Calculated properties

## HfWN in P4/nmm
HSE06 results
remark: without LO-TO splitting
top optical phonon: 586 cm⁻¹

## HfSn2GeO8 in Cmmm
MS2 results
remark: doubtful: it includes the strain energy of another functional's geometry
energy of formation: -2.29 eV per atom

## HfCuSi₂ in P4/nmm
MS2 results
remark: doubtful: it includes the strain energy of another functional's geometry
energy of formation: -0.39 eV per atom

## HgZnSe₂ in Pmc2₁
LMBJ results
hole mass (harmonic mean over directions): 0.332 m_e